rhombohedral InGa$_{5}$Sb$_{6}$ in R3, -1% biaxial strain in the (0001) plane | r²SCAN | perpendicular strain ε$_{⊥}$ along the (0001) normal 0.375 %
tetragonal Cs$_{2}$PbClBr$_{5}$ in I4mm | HSE | calculated density 4.335 g/cc | mean NN distance 2.942 Å | lattice parameter along the a axis 7.867 Å | lattice parameter c 11.24 Å | average of the 6 shortest interatomic distances from the Pb site 2.676 Å
cubic Hf$_{4}$N in Pm$\bar{3}$m | HSE03 | lowest Γ-point phonon frequency excluding acoustic modes (imaginary reported as negative) 91.18 cm⁻¹
rhombohedral GeSi$_{8}$C in R3m | GGA-PBEsol (remark: without LO-TO splitting) | highest Γ-point phonon frequency 721 cm⁻¹
tetragonal ordered Mg$_{0.8}$Cd$_{0.2}$S in I$\bar{4}$m2 | r²SCAN | G$_{VRH}$ 20.35 GPa | isotropic Young's modulus in the Voigt–Reuss–Hill (VRH) scheme 54.95 GPa | C$_{11}$ 95.54 GPa | C$_{12}$ 34.61 GPa | C$_{13}$ 53.69 GPa
tetragonal ScZr$_{4}$Cu in P4/mmm | MS0 | electronic density of states near the Fermi level (within about 0.2 eV) 1.201 states/eV per atom
hexagonal Hf$_{2}$Al in P6$_{3}$/mmc | HSE | volume 19.9 Å³ per atom
monoclinic HgZn$_{5}$S$_{4}$Te$_{2}$ in Cm | r²SCAN (remark: doubtful) | hole effective mass m$_{h}$* harmonically averaged over directions 0.368 m₀
Sc2C in P-3m1, +1% biaxial strain in the (0001) plane | r²SCAN | lowest Γ-point phonon frequency excluding acoustic modes (imaginary reported as negative) 201.0 cm⁻¹
orthorhombic TaSi$_{2}$ in Fddd, +6.75% shear strain between [100] and [001] | r²SCAN | electronic density of states near the Fermi level (within about 0.2 eV) 0.261 states/eV per atom | E$_{strain}$ 30.93 meV atom⁻¹ | shearing stress (τ) 9.875 GPa
monoclinic LiO$_{8}$ in Cm, at 3 GPa | HSE (remark: doubtful: it relaxed to a cell whose proportions differ from the given one's by over 8%; without LO-TO splitting) | highest Γ-point phonon frequency 1630 cm⁻¹
CdHgSTe in R3m, -3.6% biaxial strain in the (10-10) plane | Stillinger-Weber (force field) (remark: without LO-TO splitting) | highest Γ-point phonon frequency 360 cm⁻¹
cubic MgLu$_{3}$N in Pm$\bar{3}$m | GGA-PBEsol | electronic density of states near the Fermi level (within about 0.2 eV) 1.080 states/eV per atom | G$_{VRH}$ 51.42 GPa | isotropic Young's modulus in the Voigt–Reuss–Hill (VRH) scheme 128.3 GPa | C$_{11}$ 135.0 GPa | C$_{12}$ 59.38 GPa | C$_{44}$ 63.20 GPa
tetragonal BaGe$_{3}$Si in I4mm | PET-MAD-S 1.6 (machine-learned potential) (remark: doubtful: it relaxed to a cell whose proportions differ from the given one's by over 8%; without LO-TO splitting) | highest Γ-point phonon frequency 220 cm⁻¹
ScNi4Ga in Cmmm | r²SCAN | electronic density of states near the Fermi level (within about 0.2 eV) 0.585 states/eV per atom
monoclinic Ca$_{2}$MgSe$_{3}$ in Cc | r2SCAN-L | ΔH$_{f}$ -1.72 eV per atom